At the r²SCAN+rVV10 shifted to the HSE06 gap level, BiAuSeS (R3m, no. 160) shows a refractive index in the long-wavelength limit of 3.04, a high-frequency dielectric constant ε∞ of 9.25, a refractive index n (λ = 589 nm) of 3.63, a long-wavelength birefringence of 0.217, a 589 nm birefringence of 0.006 and a direct absorption onset at α = 1 μm⁻¹ of 2.16 eV.
According to r²SCAN+U, MgCo₃MnO₈ (C2, no. 5) has a nearest-neighbour Co–O distance of 1.85 Å, a nearest-neighbour Mn–O distance of 1.88 Å and a nearest-neighbour Mg–O distance of 2.08 Å.
According to r²SCAN+U, Cs₄Mn₃F₁₀ (I4/mmm, no. 139) has an electron effective mass of 0.46 mₑ.
According to r²SCAN+rVV10, anti-Th3P4-type Y₄Sb₃ has an elastic stiffness constant C11 of 136 GPa, an elastic stiffness constant C12 of 36.9 GPa and an elastic stiffness constant C44 of 29.8 GPa.
According to r2SCAN meta-GGA, Ca5TiSn4(BO3)10 (P-1) has an elastic stiffness constant C45 of -4.1 GPa, an elastic stiffness constant C46 of -8.2 GPa and an elastic stiffness constant C56 of 7.0 GPa.
According to r²SCAN+rVV10, GdTeAt (Pmmn, no. 59) has an E_hull of 4 meV/atom, a density ρ of 6.82 g/cm^3 and a formation energy per atom including spin-orbit coupling of -1.428 eV per atom.
According to r2SCAN meta-GGA, Sr₂PbTiO₆ (P2₁/c, no. 14) has a principal EFG component Vzz at the Sr site of -4.41 ×10²¹ V/m², a η of the EFG at Sr of 0.60, an absolute value of the nuclear quadrupole coupling constant of strontium of 32.5 MHz, a highest ν_NQR(Sr) of 5.26 MHz, a principal EFG component Vzz at the Pb site of 2.04 ×10²¹ V/m² and a η of the EFG at Pb of 0.41.
At the r2SCAN meta-GGA level, ScCoC (C2/m, no. 12) shows an average volume per atom of 12.1 Å3/atom.
At the r2SCAN meta-GGA level, Ca2Rh2Cd (Immm) shows a closest Rh–Rh contact distance of 2.55 Å, a nearest-neighbour Rh–Cd distance of 2.72 Å and a nearest-neighbour Ca–Rh distance of 2.99 Å.
At the r2SCAN meta-GGA level, Rh5Al2Si (Pbam) shows a product of resistivity and electron mean free path along the least favourable axis of 33.9 ×10⁻¹⁶ Ω m².
According to r²SCAN+U, CoFeAlO4 (P41) has an E_form of -2.15 eV per atom.
According to r²SCAN shifted to the HSE06 gap, AcPuN₃ (C2/m, no. 12) has a refractive index in the long-wavelength limit of 3.01, a high-frequency dielectric constant ε∞ of 9.09, a refractive index n (λ = 589 nm) of 3.50, a long-wavelength birefringence of 0.288, a 589 nm birefringence of 0.643 and a direct absorption onset at α = 1 μm⁻¹ of 1.86 eV.